DFT results

According to band alignment in G0W0 (on r2SCAN's bands), monoclinic Cs2LuMg2ScSe6(100) surface (space group P21/c, no. 14) has an ionisation energy by G0W0 at the most stable face of 4.43 eV and an electron affinity by G0W0 of 0.54 eV.
At the G0W0 from r2SCAN, with the vacuum from r2SCAN level, tetragonal Ba12TiO8(O2)6(001) surface (space group I4/mmm, no. 139) (remark: from the mean of two faces 0.9 eV apart) shows an ionisation energy by G0W0 at the most stable face of 4.57 eV and an electron affinity by G0W0 of 0.97 eV.
According to band alignment in G0W0 (on r2SCAN's bands), the (100) surface of Ba3Sr(O2)4 (space group P2/c) has an ionisation energy by G0W0 at the most stable face of 6.21 eV and an electron affinity by G0W0 at the most stable face of 1.23 eV.
At the band alignment in G0W0 (on r2SCAN's bands) level, the (001) face of monoclinic KBa(NH)(NH2) (space group P21/m, no. 11) (remark: the crystal distorts in a learned potential) shows an ionisation energy by G0W0 at the most stable face of 3.27 eV and an electron affinity by G0W0 of 0.32 eV.
According to band alignment in G0W0 (on r2SCAN's bands), monoclinic ordered Ba0.5Sr0.5O2(100) surface (space group C2/m, no. 12) has an ionisation energy by G0W0 at the most stable face of 6.45 eV and an electron affinity by G0W0 of 1.25 eV.
According to band alignment in G0W0 (on r2SCAN's bands), the (100) surface of Pb3HfO8 (space group P2) has an ionisation energy by G0W0 at the most stable face of 7.20 eV and an electron affinity by G0W0 of 5.39 eV.
At the band alignment in G0W0 (on r2SCAN's bands) level, orthorhombic La4Ga6O15(100) surface (space group Ima2, no. 46) shows an ionisation energy by G0W0 at the most stable face of 7.61 eV and an electron affinity by G0W0 at the most stable face of 2.31 eV.
When CsI (Pm-3m) is measured, the ionisation energy is 6.4 eV (photoemission threshold) and the electron affinity is 0.1 eV. At the band alignment in G0W0 (on r2SCAN's bands) level, CsCl-type CsI(110) surface shows an ionisation energy by G0W0 at the most stable face of 7.06 eV and an electron affinity by G0W0 at the most stable face of 0.73 eV.
According to band alignment in G0W0 (on r2SCAN's bands), rhombohedral La3BiO6(0001) surface (space group R-3, no. 148) has an ionisation energy by G0W0 at the most stable face of 4.55 eV and an electron affinity by G0W0 of 0.11 eV.
According to band alignment in G0W0 (on r2SCAN's bands), orthorhombic Ba2BeS2F2(110) surface (space group Ibam, no. 72) has an ionisation energy by G0W0 at the most stable face of 4.96 eV and an electron affinity by G0W0 at the most stable face of -0.60 eV.
At the band alignment in G0W0 (on r2SCAN's bands) level, orthorhombic Rb4Y2ZnHfO8(001) surface (space group Cmce, no. 64) (remark: the crystal distorts in a learned potential) shows an ionisation energy by G0W0 at the most stable face of 2.33 eV and an electron affinity by G0W0 of -2.90 eV.
According to band alignment in G0W0 (on r2SCAN's bands), the (001) surface of Na6Mg(SO4)4 (space group C2) (remark: from the mean of two faces 0.8 eV apart; the crystal distorts in a learned potential) has an ionisation energy by G0W0 at the most stable face of 10.24 eV and an electron affinity by G0W0 of 0.78 eV.
According to band alignment in G0W0 (on r2SCAN's bands), tetragonal Ge7Se12Cl4(001) surface (space group P-4, no. 81) has an ionisation energy by G0W0 at the most stable face of 7.63 eV and an electron affinity by G0W0 of 4.42 eV.
According to band alignment in G0W0 (on r2SCAN's bands), the (0001) surface of ScGeH3CO3 (space group R-3) has an ionisation energy by G0W0 at the most stable face of 7.77 eV and an electron affinity by G0W0 at the most stable face of 0.74 eV.
According to band alignment in G0W0 (on r2SCAN's bands), the (10-11) surface of palmierite-type Ba3Nb2O8 (space group R-3m) (remark: about 1.4 eV more on a face of like energy) has an ionisation energy by G0W0 at the most stable face of 6.27 eV and an electron affinity by G0W0 at the most stable face of -0.49 eV.
At the band alignment in G0W0 (on r2SCAN's bands) level, orthorhombic Ba2BeSiO2N2(010) surface (space group Pmna, no. 53) shows an ionisation energy by G0W0 at the most stable face of 4.63 eV and an electron affinity by G0W0 of -0.41 eV.